Simulation summary

r²SCAN gives BiLu2O2 (space group I4/mmm) (at 16 GPa) a volume change of -13.71 %. GGA-PBEsol gives HfNb2Si2C5 (space group R3m) a volume of 12.8 Å³ per atom. optPBE-vdW gives AlBi2O6Ti (space group R3) an electronic density of states near the Fermi level (within about 0.2 eV) of 0.358 states/eV per atom. r2SCAN-L predicts that CsB3S5 (space group P1) (remark: doubtful: it includes the strain energy of another functional's geometry) has a formation energy from the elements of -0.77 eV/atom. HSE gives CuNb13O33 (space group C2/m) (+4.5% biaxial strain in the (100) plane, other dimensions held) an average distance from each atom to its closest neighbor of 1.871 angstrom, a shortest Cu–neighbor distance in the first coordination shell of 1.862 angstrom and a maximum distance from Cu to its first-shell neighbors of 1.862 angstrom. SevenNet-0 (machine-learned potential) gives Al4CuIr3 (space group I4/mmm) (I4/mmm order with 50% unlike pairs) a formation energy from the elements of -0.80 eV/atom. Measurements on GeO2 (tetragonal, P42/mnm) find a density of 6.239 g/cm³ (298 K). GGA-PBEsol gives beta-cristobalite-type GeO2 (space group I-42d) a ρ of 3.594 g/cc, an average distance from each atom to its closest neighbor of 1.754 angstrom, an a-axis length of 5.078 angstrom, a c-axis lattice parameter of 7.498 angstrom and an average nearest-neighbor distance at the 4-coordinate Ge site of 1.754 angstrom. SevenNet-l3i5 (machine-learned potential) predicts that O4PtSn (space group Cmmm) (-1.5% biaxial strain in the (100) plane) has a total energy per atom referenced to zero strain of 8.942 meV/atom and an average in-plane normal stress (+ tensile, − compressive) of -8.274 GPa.